Calculated properties

| Formula | Space group | System | Method | Remark | Result |
|---|---|---|---|---|---|
| Mn₃CuK₂F₁₂ | #166 | - | PBE+U | - | lattice parameter a 7.639 angstrom; cell parameter along the c axis 17.70 angstrom |
| SnZrSr₂O₆ | #87 | - | vdW-DF | - | electron band mass 0.46 m_e |
| ZrTe₂ | - | free-standing 2D crystal | HSEsol | doubtful: this k-mesh is coarse for a metal | work function Φ 4.9 eV |
| InScN₂ | #123 | ε_[100] = -1.5%, uniaxial | PET-MAD-S 1.6 (machine-learned potential) | - | min. optical phonon freq. at Γ (imag. as negative) 169.5 cm-1 |
| Sc₃HfN₄ | #221 | - | PBEsol | - | cell volume per atom 11 A^3/atom |
| HgGaSSe | - | sheet, +2% biaxial strain in its plane | r2SCAN | doubtful | work function Φ 6.3 eV |
| Cd₂SSe | - | free-standing 2D crystal | revTPSS | doubtful | valence band maximum below the vacuum level 5.1 eV |
| cubic BaZrO3 | Pm-3m | - | PBE | - | min. optical phonon freq. at Γ (imag. as negative) 99.12 cm-1 |
| ZnCdS₂ | #115 | - | MACE-MPA-0 (machine-learned potential) | without LO-TO splitting | highest-frequency Γ mode without LO–TO splitting 288 cm-1 |
| Nb₂LiRbO₆ | #155 | - | SevenNet-0 (machine-learned potential) | - | ΔE_f -2.4 eV/atom |
| Pb₃C₂Ge | #119 | - | PBE | - | ΔE_f 1.1 eV/atom |
| ZnMg₃S₄ | #221 | -1.5% biaxial strain parallel to (001) | PET-OMAD-S+D3(BJ) (machine-learned potential) | - | min. optical phonon freq. at Γ (imag. as negative) 55.60 cm-1 |